Computed values

## Ba₂ScNbO₆ (space group P4/mmm, tetragonal), +1% axial strain in the [110] direction
r2SCAN results
calculated bandgap: 0.88 eV